Simulation summary

* monolayer GeS in the SnS structure, non-polar counterpart constrained to the polar unit cell, with -1% strain applied biaxially: HSE06 on r²SCAN+rVV10 geometries (remark: not checked against measurements) energy relative to the polar phase 779.78 meV per 4-atom cell
* 2D SnS (monolayer, SnS prototype), in a form with no polar shift, on its own relaxed lattice: DFT-PBEsol (remark: not checked against measurements) energy relative to the polar phase 1.33 meV per 4-atom cell